Computed values

crystal & space group & method & remark & energy relative to the composition-weighted average of YLuSc2O6 and YLuAl2O6 in their R3 forms [meV atom⁻¹] \\
\hline
AlScLuYO6 & R3 & HSE06 & doubtful: it includes the strain energy of another functional's geometry & -5.925 \\